DFT results

[B3LYP-D4/C-PCM] the second transition state in the aqueous cleavage of the Si-N bond of Si(NH2)F2-N(SiH3)2 (a cluster model of silicon nitride) by H2F3⁻, 3 further explicit waters, etchant at 1 mol/L, associative path; at this point: 2 H transfers: Si-N distance (bond to the leaving group) = 1.743 Å, magnitude of the imaginary frequency = 207 cm-1
[B3LYP-D4/C-PCM] the fourth transition state in the aqueous cleavage of the Si-N bond of Si(NH2)F2-NHSiH3 (a cluster model of silicon nitride) by HO2⁻ (keeping its O-O bond), 3 further explicit waters, etchant at 1 mol/L, associative path; at this point: H transfer: Si-N distance (bond to the leaving group) = 1.907 Å, magnitude of the imaginary frequency = 800 cm-1
[B3LYP-D4/C-PCM] second transition state in the aqueous acid hydrolysis of the Si-N bond of SiF3-NHSi(CH3)3 (a cluster model of SiCN) by H3O⁺, 3 further explicit waters, etchant at 1 mol/L, associative path; at this point: H transfer: Si-N distance (bond to the leaving group) = 1.758 Å, magnitude of the imaginary frequency = 898 cm-1
[B3LYP-D4/C-PCM] Si(NH2)3-NH2 cluster model of silicon nitride at the third transition state of Si–N cleavage by OH⁻(aq), 2 further explicit waters, etchant at 1 mol/L, associative path; at this point: Si-N breaks: Si-N distance (bond to the leaving group) = 2.725 Å, magnitude of the imaginary frequency = 104 cm-1